## LaRuSi in P4/nmm
PBE results
lowest optical phonon at the zone centre (negative if imaginary): 97.28 cm⁻¹

## alpha-BeCl2 in Ibam, #72, +3% uniaxial deformation along [001]
r2SCAN+D3(BJ) results
mean electron effective mass: 0.63 electron masses

## Au3CuSn4 in P2/m, #10, biaxial ε_∥ = -2.4%, (010) plane
PBE results
density of states within about 0.2 eV of the Fermi level: 0.341 states/eV per atom
energy relative to the unstrained cell: 8.545 meV/atom
mean in-plane stress, positive in tension: -2.617 GPa

## CdSnN2 in R3m, #160
PET-MAD-S 1.6 (machine-learned potential) results
lowest optical phonon at the zone centre (negative if imaginary): 72.60 cm⁻¹